1. Heusler LuNi2Sn (space group Fm-3m), on the lattice of UNi2Sn: r²SCAN incompressibility 111 GPa